compound & case & functional & remark & reverse activation barrier from the separately adsorbed products [eV] & transition-state level on the energy profile, with the gas-phase reactant as zero [eV] \\
\hline
Si2H6* dissociation to SiH3SiH2* + H* on (CH3)3CN/Mo(110) with 1.7 (CH3)3CN species/nm² & surface cell area 1.75 nm² & optB88-vdW//rev-vdW-DF2 & the same calculation in rev-vdW-DF2 missed its lab check on clean surfaces' barriers; the saddle is mainly another motion than the bond's breaking & 2.76 & -0.36 \\